First-principles data

* Al3Sc (scandium trialuminide) (Pm-3m), free-standing 0.61 nm thick (100) film, 3 atomic layers, both faces Al-terminated, with 6 Cl atoms/nm² adsorbed in an ordered layer on the top face, 300 K, current along [010]: r²SCAN (remark: not checked against measurements) ballistic-limit G/W (chemical potential shift Δμ = -0.2 eV) 4.77 G₀/nm, ballistic-limit G/W (chemical potential shift Δμ = -0.1 eV) 4.78 G₀/nm, ballistic-limit G/W (chemical potential shift Δμ = +0.1 eV) 4.99 G₀/nm, ballistic-limit G/W (chemical potential shift Δμ = +0.2 eV) 4.68 G₀/nm
* amorphous TiO2 with 4.1 OH per nm², reaction [C4H9S]* + MoCl5 → Cl* + [C4H9S]MoCl4 at a full inhibitor layer of butanethiol (bound by BuSH + OH* → C4H9S* + H2O; 2.7 per nm²), less one molecule per cell,, 1.46 nm² cell, gas at 10 Pa: transition-state theory on optB88-vdW//r²SCAN+rVV10 (remark: not checked against measurements; from a constrained structure, not a true saddle; in the adsorbed product the ligand only bridges to the surface; one patch of a glass that a learned potential made; the products lie above the transition state; the separated products may be too high; with estimated vibrations) log10 of the net turnover frequency in s⁻¹ at 250 °C, neglecting competing reactions 4.1, log10 of the net turnover frequency in s⁻¹ at 400 °C, neglecting competing reactions 4.1, log10 of the net turnover frequency in s⁻¹ at 550 °C, neglecting competing reactions 4.0
* borosilicate glass with an atomic ratio B:Si = 4:15 (modeled as Si30B8O72), reaction Si-O + H2O → Si-OH + H-O of one molecule with one Si-O bond, at one 1.63 Å bond picked for a low transition state and for a low product, with the attacked Si bonded to 4 O, and the leaving O to 1 B and 1 Si at an angle of 137° to the bond: rev-vdW-DF2 on r²SCAN+rVV10 geometries (remark: barely checked against measurements; the glass is a bond-switching model; probably about 0.2 eV too low, to judge by coupled cluster on molecules) TS energy (relative to the isolated molecule and bare glass) 0.42 eV, ΔE‡ relative to the molecule's lowest minimum beside the bond 0.50 eV
* La-Cu compound LaCu2 (P6/mmm), r2SCAN structure: HSE06 + Boltzmann transport with a constant relaxation time (remark: the same calculation in r2SCAN missed its lab check on Hall coefficients for a constant mean free path; the mean Hall coefficient's sign depends on the scattering that is assumed) ordinary Hall coefficient R0 at 295 K in a weak field parallel to a (negative for electron-like carriers) -1.01 ×10⁻¹⁰ m³/C, 295 K low-field ordinary Hall coefficient (B along c, electrons negative, holes positive) -1.33 ×10⁻¹⁰ m³/C, ordinary ⟨RH⟩ (295 K, B → 0, orientation average) -1.12 ×10⁻¹⁰ m³/C